DFT results

Compound & Symmetry & Case & expt. & Theory & Remark & Result \\
\hline
trigonal Ni$_{6}$Cu$_{3}$Sn$_{2}$Sb & P$\bar{3}$m1, No. 164 & (10$\bar{1}$0) slab, 3.6 Å film & - & PBEsol+DMFT & - & largest lasting moment of a d shell in the paramagnet 0.184 μB; largest instantaneous moment of a d shell 0.987 μB; mass enhancement of the quasiparticles 1.534 \\
triclinic Hf$_{2}$Ta$_{2}$C$_{3}$ & P$\bar{1}$, No. 2 & neutral Hf self-interstitial, 35-atom cell, from the pure elements & - & rev-vdW-DF2 & doubtful: it includes the strain energy of another functional's geometry & defect formation energy 7.60 eV \\
rhombohedral Ba$_{2}$AuP & R3m, No. 160 & - & - & PBEsol & - & mean electron mass 0.39 m_e \\
Ge3Si2 & I-4m2 & neutral Si vacancy (site 2 of 2), 30-atom cell & Si0.4Ge0.6 (alloy, amorphous): optical gap 1.53 eV (film, hydrogenated (about 10 at.% H), E04 gap (absorption 10^4 cm-1), photothermal deflection spectroscopy) & HSE06 & - & calculated widest gap near the Fermi level 0.345 eV; calculated gap between filled and empty levels 0.000 eV \\
hexagonal PdCu$_{3}$Ga$_{3}$ & P6$_{3}$/m, No. 176 & - & - & LDA (VWN) & - & density of states within about 0.4 eV of the Fermi level 0.280 states/eV per atom \\
orthorhombic ordered Hg$_{0.2}$Zn$_{0.8}$S$_{0.2}$Se$_{0.8}$ & F222, No. 22 & - & - & optPBE-vdW & - & volume 24.5 Å³/atom \\
monoclinic LaLuCu$_{2}$O$_{5}$ & Cm, No. 8 & - & - & PBEsol & - & density of states within about 0.4 eV of the Fermi level 0.245 states/eV per atom \\
trigonal MnIr$_{3}$Al$_{2}$ & P$\bar{3}$m1, No. 164 & (10$\bar{1}$0) slab, 14.7 Å film & - & optB88-vdW & - & work function 4.66 eV \\
VTe5 & Cmcm & sheet, 2 layers & - & r2SCAN+D3(BJ) & doubtful & spin polarisation near the Fermi level 53.32 % \\
orthorhombic ordered Cd$_{0.2}$Zn$_{0.8}$S$_{0.4}$Se$_{0.6}$ & Imm2, No. 44 & (100) slab, 3.9 Å film & - & HSE06 & - & mean distance to the nearest neighbour 2.332 Å; distance between the film's outermost nuclei 2.881 Å; shortest distance between two atoms 2.250 Å \\
tetragonal TaPd & P4/nmm, No. 129 & Sc incorporated on the Ta sublattice, 1 in 16 & - & r2SCAN & - & substitution energy -0.86 eV \\
tetragonal ordered Hf$_{0.5}$Ti$_{2.5}$ZrO & I4/mmm, No. 139 & - & - & r2SCAN & - & volume 15.8 Å³/atom \\
trigonal ordered In$_{0.125}$Ga$_{0.75}$Al$_{0.125}$N & P3m1, No. 156 & - & - & HISS & - & calculated widest gap near the Fermi level 2.800 eV; calculated gap between filled and empty levels 2.800 eV \\
pyrite-type magnesium ditelluride & - & (110) slab, 5.0 Å film & - & revTPSS & - & ionization energy 5.09 eV \\
rhombohedral Ba$_{2}$AuO$_{2}$Cl & R$\bar{3}$m, No. 166 & Se incorporated on the Cl sublattice, 1 in 7 & - & r2SCAN+D3(BJ)-ATM & - & substitution energy 3.01 eV \\
chalcopyrite cadmium silicon arsenide & - & Au incorporated on the Cd sublattice, 1 in 10 & - & r2SCAN & - & lattice constant a 5.919 Å; lattice constant c 10.87 Å; mean distance from the doped site to its 4 nearest neighbours 2.554 Å; change in volume per atom -0.620 % \\
YSc2GaN4 & Pm & Ti substituting for Sc (site 2 of 2), 1 in 8 & - & r2SCAN & - & substitution energy 1.17 eV \\
monoclinic ordered Sc$_{0.5}$Al$_{0.5}$N & P2/m, No. 10 & neutral H interstitial, 24-atom cell & - & r2SCAN & - & calculated widest gap near the Fermi level 1.247 eV; calculated gap between filled and empty levels 0.000 eV \\
VMnCo4Ga2 & R-3m & neutral Ga vacancy, 32-atom cell & - & PBEsol & - & density of states within about 0.4 eV of the Fermi level 0.646 states/eV per atom; spin polarisation near the Fermi level 49.48 %; net spin moment of the cell 21.08 μB; largest spin moment on one atom 3.028 μB \\
CuC3NH4I & P-1 & sheet, 2 layers & - & HSE06+D3 & - & height between the outermost atoms 11.99 Å; mean spacing of the layers 6.814 Å \\
Mn2RhAuSb2 & P-4m2 & - & - & PBEsol+DMFT & - & largest lasting moment of a d shell in the paramagnet 3.899 μB; largest instantaneous moment of a d shell 3.993 μB \\
HfAuZn4 & P6/mmm & - & - & HSE06 & - & calculated band gap 0.00 eV \\
monoclinic Hf$_{4}$ZnN$_{2}$ & P2$_{1}$/m, No. 11 & neutral N self-interstitial, 28-atom cell, from the pure elements & - & r2SCAN+D3(BJ) & - & defect formation energy -1.66 eV \\
Ba2Pd6AlAs & R-3m & Ga substituting for Al, 1 in 4 & - & r2SCAN & - & density of states within about 0.4 eV of the Fermi level 0.351 states/eV per atom \\